Calculated properties

Task: estimate the DFT (r2SCAN) result for a free-standing 1.89 nm thick (111) film of Al3Sc (space group Pm-3m) (8 atomic layers, with 3.5 F atoms/nm² adsorbed in an ordered layer on the top face) (remark: not checked against measurements).
Answer: adsorption energy per F atom (against ½ F2, negative if bound, without zero-point energy) -4.64 eV

Q: What does DFT (r2SCAN) give for a Ga atom (bonded to 4 O; 3.57 Å from the defect) at an O vacancy holding one H (charge -1; as H on metal; the missing O was bonded to 1 Ga and 2 Zn; nearest metals Zn at 1.8 Å, Zn at 2.1 Å, Zn at 2.7 Å, Zn at 2.7 Å and Ga at 2.9 Å) in amorphous Ga-Zn-O with Ga:Zn = 1:5 (remark: such values missed their lab check; a learned potential made the glass; metals trap two of the electrons, and in HSE06 such forms are almost never as stable as charge +1)?
A: The quadrupole coupling C_Q of ⁷¹Ga is 10.7 MHz and the field-gradient asymmetry η is 0.80.

Task: estimate the PBEsol ΔSCF on r²SCAN+rVV10 geometries result for a surface Ga atom (bonded to 3 O, and to Cl of the adsorbate; 1.1 Å below the adsorbate-free surface's top heavy atom) beside reacted SiHCl3 (split into Cl2HSi (on O and Zn) and Cl (on Ga)) on bare amorphous InGaZnO4 (coverage 0.86 per nm²) (remark: its lab check passed, but had no case like this; one small patch, and a learned potential made the glass; other products may be lower).
Answer: core-level Ga 2p3/2 binding-energy shift (relative to the substrate's own line) 0.73 eV

Q: What does harmonic transition-state theory on r²SCAN+rVV10//rev-vdW-DF2 give for PF* + * → F* + P* on Mo(110), with * a surface site (remark: the same calculation in rev-vdW-DF2 missed its lab check on barriers)?
A: The log10 of the forward rate constant in s⁻¹ (200 °C) is 6.3, the log10 of the forward rate constant in s⁻¹ (300 °C) is 7.4, the log10 of the forward rate constant in s⁻¹ (400 °C) is 8.2 and the log10 of the backward rate constant in s⁻¹ (300 °C, per site at unit coverages) is -3.0.

Task: estimate the r²SCAN+rVV10 result for single Ga atom on free-standing monolayer 1H-WS₂ with a single W vacancy (adsorbed state, 80-atom supercell of the sheet).
Answer: highest filled level relative to the vacuum (on the atom's side) -5.69 eV and lowest empty level relative to the vacuum (on the atom's side) -5.12 eV

Q: What does RPBE//rev-vdW-DF2 give for SiHCl* dissociation to SiCl* and H* on NiSi(010) with mixed Ni/Si termination (indexed with b < a < c) (remark: the saddle has no imaginary mode on a rigid slab)?
A: The activation barrier from the adsorbed reactant is 0.30 eV.

Q: What does DFT (PBEsol) give for oxygen-deficient ferroelectric o-phase Hf₀.₇₅Zr₀.₂₅O₂ (Pca2_1), uncompensated, O-site vacancy fraction 3.12% (fully relaxed (zero stress), one Hf₂₄Zr₈O₆₂ SQS realization, single ferroelectric domain, Voigt axes 1 ∥ long lattice vector and 3 ∥ P counted from fluorite) (remark: not checked against measurements)?
A: The elastic constant C11 is 377 GPa, the elastic constant C22 is 377 GPa, the elastic constant C33 is 349 GPa, the elastic constant C23 is 123 GPa, the elastic constant C13 is 115 GPa and the elastic constant C12 is 152 GPa.

Q: What does r²SCAN+rVV10 give for the etch step PF3(g) → F (on 1 Si) + PF2 (on 1 Si) (PF3 breaking its P-F bond) on p(2×2) buckled-dimer reconstruction of clean Si(100) (simulation box with 1.18 nm² in-plane area) (remark: not checked against measurements)?
A: The adsorption energy before reaction (negative if bound) is -0.98 eV, the reaction energy (from the separated reactants to the product) is -1.79 eV and the reaction energy (from the separated reactants to the product, at the best site found) is -1.99 eV.

Q: What does RPBE//r²SCAN+rVV10 give for a neutral C atom on P's site in H-covered 2×2 GaP(001) surface (one hydrogen bonded to each dimer, in-plane cell area 1.18 nm²) (remark: r2SCAN+rVV10 missed its lab check)?
A: The segregation energy from the ninth atomic layer to the top atomic layer (a covered site) (negative if favourable) is -0.43 eV, the segregation energy from the ninth atomic layer to the top atomic layer (a threefold site next to one anion) (negative if favourable) is 0.15 eV, the segregation energy from the ninth atomic layer to the third atomic layer (negative if favourable) is -0.36 eV, the segregation energy from the ninth atomic layer to the fifth atomic layer (negative if favourable) is -0.06 eV and the segregation energy from the ninth atomic layer to the seventh atomic layer (negative if favourable) is -0.08 eV.

Task: estimate the r²SCAN+rVV10 result for the reaction P=O + NH3 → P(NH2)-OH of one molecule with one P=O bond in borophosphosilicate glass (Si₂₈B₆P₄O₇₅, B:P:Si = 3:2:14) (at one 1.46 Å bond picked for a low product, with the attacked P bonded to 4 O, and the double bond's O to 1 P) (remark: this method missed its lab check on reaction energies; the glass is a bond-switching model; other bonds change too).
Answer: free energy of reaction (each gas at 1 bar, 25 °C) 0.33 eV, free energy of reaction (each gas at 1 bar, 400 °C) 0.96 eV and free energy of reaction (each gas at 1 bar, 900 °C) 1.76 eV

Task: estimate the one-shot HSE06 on r²SCAN+rVV10 orbitals and geometries result for a substrate-free Hf₀.₅Zr₀.₅O₂ film 6 cation layers thick, cut parallel to the (001) plane of the monoclinic P21/c crystal (layer-by-layer Hf/Zr alternation, 2 O per surface exchanged for F (2 F per O) in a 27 Å² cell) (remark: this method missed its lab check; the k-mesh can miss a band edge).
Answer: ionisation energy (from the bulk band edge, mean of both faces) 10.16 eV

Q: What does ωB97M-V//r²SCAN+rVV10 give for Mo(CO)6 adsorbed on a full inhibitor layer of acetylacetone (enol) (bound by Hacac + OH* → C5H7O2* + H2O; 3.6 per nm²), less one molecule per cell, on amorphous Al2O3 with 7.2 OH per nm² (1.11 nm² cell) (remark: not checked against measurements; one patch of a glass that a learned potential made; the slab has a lower form)?
A: The molecular adsorption energy (negative if bound) is -0.54 eV.

Q: What does DFT (r2SCAN) give for S at the N position (S(N)) in beta-Si₃N₄ (space group P6₃/m, hexagonal) (charge +1, C3h symmetry, atom: the defect's S, with 3 Si as neighbours)?
A: The on-site force constant (stiffest axis, with all other atoms held) is 29.7 eV/Å², the on-site force constant (middle axis, with all other atoms held) is 29.7 eV/Å² and the on-site force constant (softest axis, with all other atoms held) is 6.96 eV/Å².

Q: What does r²SCAN-D4//ωB97X-D3(BJ) give for the vapor-phase elimination of atomic Br from WOBr₄ to give WOBr₃ (remark: not checked against measurements)?
A: The bond dissociation energy at 0 K is 2.36 eV.

Task: estimate the RPBE ΔSCF on r²SCAN+rVV10 geometries result for a C atom (in CH3; bonded to 3 H, and to 3 Ru of the surface) of the adsorbed product of the step OMe* → O* + CH3* (earlier: OMe is adsorbed alone) on bare Ru(0001) surface (surface concentration Γ = 0.99 nm⁻²) (remark: the product may have lower forms).
Answer: core-level C 1s binding energy (from the Fermi level, calibrated to one measured line) 284.19 eV

Task: estimate the r²SCAN+rVV10 result for the reaction O-H* + SiH3(NSi2H6) → O-SiH2(NSi2H6)* + H2 on methylated amorphous SiO2 (a model of SiOCH), with 2.8 Si-CH3 and 1.4 OH per nm² (1.45 nm² cell) (remark: not checked against measurements; one patch of a glass that a learned potential made; the slab may have a lower form).
Answer: reaction energy (from the separated reactants to the adsorbed products) -1.47 eV, reaction energy (from the separated reactants to the separated products) -1.42 eV and desorption energy of the gaseous product 0.05 eV